DFT results

AuS [C2/m] / r2SCAN+rVV10 / u_rms(Au) along a at 298 K: 0.137 Å / Au rms displacement from equilibrium along b, ⟨u_b²⟩^(1/2), at 298 K: 0.114 Å / r.m.s. amplitude of thermal vibration of Au along the c-axis at T = 298 K: 0.104 Å / u_rms(S) along a at 298 K: 0.133 Å / S rms displacement from equilibrium along b, ⟨u_b²⟩^(1/2), at 298 K: 0.102 Å / r.m.s. amplitude of thermal vibration of S along the c-axis at T = 298 K: 0.115 Å
La3MoO6 [R-3, #148] / r2SCAN+U / r.m.s. amplitude of thermal vibration of La along the c-axis at T = 298 K: 0.082 Å / √⟨u_⊥c²⟩ of La at 298 K: 0.070 Å / r.m.s. amplitude of thermal vibration of Mo along the c-axis at T = 298 K: 0.071 Å / √⟨u_⊥c²⟩ of Mo at 298 K: 0.063 Å / r.m.s. amplitude of thermal vibration of O along the c-axis at T = 298 K: 0.098 Å / √⟨u_⊥c²⟩ of O at 298 K: 0.086 Å
BaAlSi4O3N5 [Cmc2_1, #36] / r²SCAN / u_rms(Ba) along a at 298 K: 0.120 Å / Ba rms displacement from equilibrium along b, ⟨u_b²⟩^(1/2), at 298 K: 0.118 Å / r.m.s. amplitude of thermal vibration of Ba along the c-axis at T = 298 K: 0.090 Å / u_rms(Al) along a at 298 K: 0.068 Å / Al rms displacement from equilibrium along b, ⟨u_b²⟩^(1/2), at 298 K: 0.060 Å / r.m.s. amplitude of thermal vibration of Al along the c-axis at T = 298 K: 0.071 Å
TlPt2S3 [P-3m1, #164] / r²SCAN / r.m.s. amplitude of thermal vibration of Tl along the c-axis at T = 298 K: 0.134 Å / √⟨u_⊥c²⟩ of Tl at 298 K: 0.157 Å / r.m.s. amplitude of thermal vibration of Pt along the c-axis at T = 298 K: 0.132 Å / √⟨u_⊥c²⟩ of Pt at 298 K: 0.078 Å / r.m.s. amplitude of thermal vibration of S along the c-axis at T = 298 K: 0.131 Å / √⟨u_⊥c²⟩ of S at 298 K: 0.092 Å
Zr2Pd2InBi [I-42d, #122] / r²SCAN / r.m.s. amplitude of thermal vibration of Zr along the c-axis at T = 298 K: 0.071 Å / √⟨u_⊥c²⟩ of Zr at 298 K: 0.072 Å / r.m.s. amplitude of thermal vibration of Pd along the c-axis at T = 298 K: 0.075 Å / √⟨u_⊥c²⟩ of Pd at 298 K: 0.075 Å / r.m.s. amplitude of thermal vibration of In along the c-axis at T = 298 K: 0.074 Å / √⟨u_⊥c²⟩ of In at 298 K: 0.077 Å
BaW2O6 [C2/m, #12] / r2SCAN+U / u_rms(Ba) along a at 298 K: 0.122 Å / Ba rms displacement from equilibrium along b, ⟨u_b²⟩^(1/2), at 298 K: 0.109 Å / r.m.s. amplitude of thermal vibration of Ba along the c-axis at T = 298 K: 0.085 Å / u_rms(W) along a at 298 K: 0.077 Å / W rms displacement from equilibrium along b, ⟨u_b²⟩^(1/2), at 298 K: 0.075 Å / r.m.s. amplitude of thermal vibration of W along the c-axis at T = 298 K: 0.096 Å
Cs2LiMnO4 [Cmc21] / r2SCAN+U / u_rms(Cs) along a at 298 K: 0.127 Å / Cs rms displacement from equilibrium along b, ⟨u_b²⟩^(1/2), at 298 K: 0.145 Å / r.m.s. amplitude of thermal vibration of Cs along the c-axis at T = 298 K: 0.140 Å / u_rms(Li) along a at 298 K: 0.125 Å / Li rms displacement from equilibrium along b, ⟨u_b²⟩^(1/2), at 298 K: 0.140 Å / r.m.s. amplitude of thermal vibration of Li along the c-axis at T = 298 K: 0.126 Å
ScNiSn [Pnma, #62] / r²SCAN / u_rms(Sn) along a at 298 K: 0.097 Å / Sn rms displacement from equilibrium along b, ⟨u_b²⟩^(1/2), at 298 K: 0.077 Å / r.m.s. amplitude of thermal vibration of Sn along the c-axis at T = 298 K: 0.081 Å